Compound	Space group	Theory	ΔEf [eV/atom]
ZrTiHfS6	Cm	r²SCAN+rVV10	-1.8